tungsten(IV) sulfide (P6₃/mmc), 2H polytype, in shear on (10-10) along [-12-10], other stresses relaxed | r2SCAN+rVV10 | distance between the W-S neighbours that the load stretches most (at 0% shear strain) 2.406 Å | distance between the W-S neighbours that the load stretches most (at 1.4% shear strain) 2.412 Å | distance between the W-S neighbours that the load stretches most (at 3.5% shear strain) 2.420 Å | distance between the W-S neighbours that the load stretches most (at 7% shear strain) 2.435 Å | distance between the W-S neighbours that the load stretches most (at 10.5% shear strain) 2.449 Å